r2SCAN with semicore states predicts that a Ga atom (bonded to 4 O at 1.82 to 1.88 Å) (the higher in coupling of 2 such) in a-InGaZnO$_{4}$ (low density, 5.53 g/cc) (defect-free, melt-quenched sample 1) (remark: such values missed their lab check; a learned potential made the glass) has a ⁷¹Ga C_Q of 18.2 MHz.